Computed values

Calculations on AlGaIn4As6 (P3m1) with GGA-PBE yield a theoretical band gap of 0.0 eV.